ZnCl2 [R-3m], sheet, 1 layer; PBE+D3(BJ); energy of cleavage: 0.2 J/m2
monoclinic NbW₂S₆ [No. 8], 2D sheet, 2-layer slab; PBE+D3(BJ); energy of cleavage: 0.7 J/m2
orthorhombic Ge₄SSe₃ [No. 26], 2D sheet, 1-layer-thick film; rev-vdW-DF2; energy of cleavage: 0.5 J/m2
orthorhombic WMoSe₄ [No. 51], 2D sheet, 1-layer-thick film; PBE+D3(BJ); energy of cleavage: 0.6 J/m2
tetragonal MgSn₃O₄ [No. 107], 2D sheet, 2-layer slab; PBEsol+D3; energy of cleavage: 0.7 J/m2
rhombohedral cadmium chloride [No. 166], 2D sheet, 5-layer slab; r2SCAN+D3(BJ); energy of cleavage: 0.2 J/m2
monoclinic In₄Te₂SeS [No. 6], 2D sheet, 2-layer slab; DFT (LDA); energy of cleavage: 0.2 J/m2
rhombohedral BiSbTe₃ [No. 160], 2D sheet, 3-layer slab; PBE+D3; energy of cleavage: 0.4 J/m2
monoclinic Hf₃SSe₂Te₃ [No. 8], 2D sheet, 1-layer-thick film; PBE+D3(BJ); energy of cleavage: 0.4 J/m2
monoclinic HfPtS₄ [No. 10], 2D sheet, 1-layer-thick film; optB88-vdW (remark: doubtful: the cell's symmetry or starting geometry may have kept it from a lower structure); energy of cleavage: 0.4 J/m2
InGaSe2 [P3m1], sheet, 3 layers; SevenNet-0+D3(BJ) (machine-learned potential); energy of cleavage: 0.3 J/m2
alpha-lead(II) oxide, 2D sheet, 4-layer slab; rev-vdW-DF2; energy of cleavage: 0.3 J/m2
hexagonal zirconium diselenide [No. 194], 2D sheet, 3-layer slab; PBE+D3(BJ); energy of cleavage: 0.5 J/m2
BiSbS3 [R3m], sheet, 2 layers; PET-OMat-S+D3(BJ) (machine-learned potential); energy of cleavage: 0.3 J/m2
rhombohedral PbSnBr₆ [No. 146], 2D sheet, 2-layer slab; DFT (LDA); energy of cleavage: 0.2 J/m2
rhombohedral YZrCl₂ [No. 160], 2D sheet, 2-layer slab; DFT (LDA); energy of cleavage: 0.2 J/m2
trigonal Ga₂TeSe [No. 164], 2D sheet, 2-layer slab; PBE+D3(BJ); energy of cleavage: 0.3 J/m2
orthorhombic Ge₂SSe [No. 26], 2D sheet, 1-layer-thick film; DFT (LDA); energy of cleavage: 0.5 J/m2
1T-hafnium diselenide [No. 164], 2D sheet, 2-layer slab; r2SCAN+D3(BJ); energy of cleavage: 0.4 J/m2
monoclinic TaWSe₄ [No. 12], 2D sheet, 1-layer-thick film; PBE+D3(BJ); energy of cleavage: 0.6 J/m2
monoclinic In₃TeSeS [No. 8], 2D sheet, 3-layer slab; PBE+D3(BJ); energy of cleavage: 0.3 J/m2
monoclinic Sn₃S₂Se₄ [No. 8], 2D sheet, 1-layer-thick film; PBE+D3(BJ); energy of cleavage: 0.3 J/m2
rhombohedral Zn₂PBr [No. 160], 2D sheet, 4-layer slab; PET-OMat-S+D3(BJ) (machine-learned potential); energy of cleavage: 0.3 J/m2
rhombohedral AgBiPCl [No. 160], 2D sheet, 2-layer slab; r2SCAN+D3(BJ); energy of cleavage: 1.3 J/m2
monoclinic Sb₄SeSTe₄ [No. 6], 2D sheet, 1-layer-thick film; SevenNet-l3i5+D3(BJ) (machine-learned potential); energy of cleavage: 0.4 J/m2
alpha-SnO [P4/nmm], sheet, 3 layers; vdW-DF-C09; energy of cleavage: 0.6 J/m2
Sb2Te3 [R-3m], sheet, 2 layers; DFT (LDA); energy of cleavage: 0.3 J/m2
monoclinic InGa₃Se₄ [No. 8], 2D sheet, 1-layer-thick film; PET-OMat-S+D3(BJ) (machine-learned potential); energy of cleavage: 0.3 J/m2
rhombohedral antimony selenide, 2D sheet, 1-layer-thick film; r2SCAN+D4; energy of cleavage: 0.3 J/m2
hexagonal NbSSe [No. 186], 2D sheet, 3-layer slab; PBE+rVV10L (remark: doubtful: it includes the strain energy of another functional's geometry); energy of cleavage: 0.3 J/m2
monoclinic TaMoSe₄ [No. 8], 2D sheet, 3-layer slab; rVV10; energy of cleavage: 0.5 J/m2
orthorhombic tungsten ditelluride, 2D sheet, 2-layer slab; PBE+D3(BJ); energy of cleavage: 0.6 J/m2